DFT results

* reaction Ti(CH3)(Cp)* → Ti(CH3)* + (Cp)* on Si-terminated TiSi(210) (axes b < c < a): rev-vdW-DF2 (remark: this method missed its lab check; the saddle has no imaginary mode on a rigid slab; DFT didn't follow the whole path) E_TS − E_IS, with the adsorbed reactant as initial state 1.75 eV
* Ti(NH3)Br3(ads) → TiBr3(ads) + NH3(ads) on mixed-terminated (N/Ti) TiN(100): optB88-vdW//rev-vdW-DF2 (remark: the same calculation in rev-vdW-DF2 missed its lab check) E_TS − E_IS, with the adsorbed reactant as initial state 0.65 eV
* *RuHCl3 → *RuCl3 + *H over Ru(0001): RPBE//rev-vdW-DF2 E_TS − E_IS, with the adsorbed reactant as initial state 0.46 eV
* loss of one I atom from adsorbed SiClI to the Ni/Si-terminated NiSi(111) surface, leaving SiCl* and I*: r2SCAN+rVV10//rev-vdW-DF2 (remark: the same calculation in rev-vdW-DF2 missed its lab check; the surface itself rearranges; a bond is so stretched that an adsorbate may be little more than its pieces; the saddle has no imaginary mode on a rigid slab; the barrier may be too low, as DFT didn't follow the whole path) E_TS − E_IS, with the adsorbed reactant as initial state 0.01 eV
* TaN(10-11) surface reaction CH3CC* → CH2CC* + H* (ε phase, N-terminated slab): r2SCAN+rVV10//rev-vdW-DF2 (remark: the same calculation in rev-vdW-DF2 missed its lab check) E_TS − E_IS, with the adsorbed reactant as initial state 0.61 eV
* surface reaction CH3NH2* → CH3* + NH2* on the Si termination of HfSi(210) indexed with b < c < a: RPBE//rev-vdW-DF2 E_TS − E_IS, with the adsorbed reactant as initial state 2.35 eV, energy of the activated complex relative to the reactant in the gas phase 1.44 eV
* reaction AlH2(acac)* → AlH(acac)* + H* on Ir(111), acac: acetylacetonate: rev-vdW-DF2 (remark: this method missed its lab check; a bond is so stretched that an adsorbate may be little more than its pieces) E_TS − E_IS, with the adsorbed reactant as initial state 0.07 eV
* reaction H2* → 2 H* on Sc/Si-terminated ScSi(010) (axes c < a < b): r2SCAN+rVV10//rev-vdW-DF2 (remark: the same calculation in rev-vdW-DF2 missed its lab check; the program warned about an electronic state) E_TS − E_IS, with the adsorbed reactant as initial state 0.59 eV, energy of the activated complex relative to the reactant in the gas phase 0.35 eV
* the reaction cyclo[CCCHCHCHCHCHCH]* → CHCHCHCHCCCHCH* on Si-terminated IrSi(011) (axes b < a < c): RPBE//rev-vdW-DF2 E_TS − E_IS, with the adsorbed reactant as initial state 1.06 eV
* Al–Cl bond cleavage (Al(Me-amd)Cl* → Al(Me-amd)* + Cl*) on the Al/Ni termination of NiAl(110), Me-amd: N,N'-dimethylacetamidinate: rev-vdW-DF2 (remark: this method missed its lab check; the top lies below the separated reactants or products) E_TS − E_IS, with the adsorbed reactant as initial state 0.49 eV
* reaction Mo(CH3C(CH2)(CH3)N)((CH3)3CN)Cl2* → Mo((CH3)3CN)Cl2* + CH3C(CH2)(CH3)N* on Mo(110): optB88-vdW//rev-vdW-DF2 (remark: the same calculation in rev-vdW-DF2 missed its lab check; the barrier may be far too high, as the path may not begin at the reactant's lowest pose; further bonds break past the saddle) E_TS − E_IS, with the adsorbed reactant as initial state 0.61 eV
* the reaction SiHCl2* → SiCl2* + H* on W(110): rev-vdW-DF2 (remark: this method missed its lab check; further bonds break past the saddle) E_TS − E_IS, with the adsorbed reactant as initial state 0.12 eV
* SiF3* dissociation to SiF2* + F* over the hexagonal MoSi2(10-11) surface with Si termination: optB88-vdW//rev-vdW-DF2 (remark: the same calculation in rev-vdW-DF2 missed its lab check) E_TS − E_IS, with the adsorbed reactant as initial state 0.08 eV
* reaction RhO(MeCp)* → Rh(MeCp)* + O* on Rh(211): r2SCAN+rVV10//rev-vdW-DF2 (remark: the same calculation in rev-vdW-DF2 missed its lab check; the slab's lower magnetic state isn't used) E_TS − E_IS, with the adsorbed reactant as initial state 0.10 eV
* the reaction CpH* → (Cp)* + H* on Mo/N-terminated β-Mo2N(001): RPBE//rev-vdW-DF2 E_TS − E_IS, with the adsorbed reactant as initial state 1.26 eV, energy of the activated complex relative to the reactant in the gas phase 0.08 eV
* the reaction Al(CH3CH(CH2)CH3)(CH3O)* → Al(CH3CH(CH2)CH3)* + CH3O* on Al-terminated Al3Ta(110): optB88-vdW//rev-vdW-DF2 (remark: the same calculation in rev-vdW-DF2 missed its lab check) E_TS − E_IS, with the adsorbed reactant as initial state 0.81 eV
* dissociation of adsorbed AlCl2 into AlCl* and Cl* on Al-terminated θ-CuAl2(001): RPBE//rev-vdW-DF2 E_TS − E_IS, with the adsorbed reactant as initial state 0.35 eV
* Al(CH3)3Cl(ads) → Al(CH3)3(ads) + Cl(ads) on Al-terminated Al3Ti(110): RPBE//rev-vdW-DF2 (remark: only an estimate, as no saddle converged) E_TS − E_IS, with the adsorbed reactant as initial state 0.17 eV
* PF2* ⟶ PF* + F* at the Si-terminated (011) facet of RhSi (MnP structure type, lattice constants b < a < c): rev-vdW-DF2 (remark: this method missed its lab check) E_TS − E_IS, with the adsorbed reactant as initial state 0.27 eV
* the reaction Al(CH3CH(CH2)CH3)3Cl* → Al(CH3CH(CH2)CH3)2Cl* + CH3CH(CH2)CH3* on Al/Ir-terminated IrAl(110): r2SCAN+rVV10//rev-vdW-DF2 (remark: the same calculation in rev-vdW-DF2 missed its lab check; a bond is so stretched that an adsorbate may be little more than its pieces; the path may not begin at the reactant's pose; DFT didn't follow the whole path) E_TS − E_IS, with the adsorbed reactant as initial state 0.16 eV
* *CH3CHC(CH)CHCHCH → *CHCHCHCCH + *CH3CH on the Si-terminated (111) facet of CoSi2: rev-vdW-DF2 (remark: this method missed its lab check) E_TS − E_IS, with the adsorbed reactant as initial state 0.97 eV
* *CH3NCH(O)O → *CH3NCHO + *O over Cu(111): optB88-vdW//rev-vdW-DF2 (remark: the same calculation in rev-vdW-DF2 missed its lab check) E_TS − E_IS, with the adsorbed reactant as initial state 0.16 eV
* the reaction cyclo[C(CHCH3)CHCHCHCH]* → cyclo[C(CHCH2)CHCHCHCH]* + H* on Al-terminated RuAl(100): r2SCAN+rVV10//rev-vdW-DF2 (remark: the same calculation in rev-vdW-DF2 missed its lab check) E_TS − E_IS, with the adsorbed reactant as initial state 1.45 eV, energy of the activated complex relative to the reactant in the gas phase -1.18 eV
* *SiIN(C(CH3)(NCH3))(CH3) → *Me-amd + *SiI on NiSi2(111) (Si-term.), Me-amd: N,N'-dimethylacetamidinate: optB88-vdW//rev-vdW-DF2 (remark: the same calculation in rev-vdW-DF2 missed its lab check; a lower path, on which other bonds change too, may exist) E_TS − E_IS, with the adsorbed reactant as initial state 0.83 eV
* Al(C2H5)2Cl* → Al(C2H5)Cl* + C2H5* on the Al-terminated γ-TiAl (110) surface: optB88-vdW//rev-vdW-DF2 (remark: the same calculation in rev-vdW-DF2 missed its lab check) E_TS − E_IS, with the adsorbed reactant as initial state 0.07 eV, energy of the activated complex relative to the reactant in the gas phase -1.42 eV
* the reaction HfNCl3* → HfNCl2* + Cl* on Hf/N-terminated HfN(100): rev-vdW-DF2 (remark: this method missed its lab check; the program warned about an electronic state) E_TS − E_IS, with the adsorbed reactant as initial state 0.62 eV
* Al–N(CH3)2 bond scission in Al(N(CH3)2)2F* yielding Al(N(CH3)2)F* and N(CH3)2* on the Al/Rh-terminated RhAl(110) slab: r2SCAN+rVV10//rev-vdW-DF2 (remark: the same calculation in rev-vdW-DF2 missed its lab check) E_TS − E_IS, with the adsorbed reactant as initial state 0.71 eV, energy of the activated complex relative to the reactant in the gas phase -2.26 eV